DFT results

CuSO4 (Pnma); LAK; calculated direct gap Eg^dir: 1.51 eV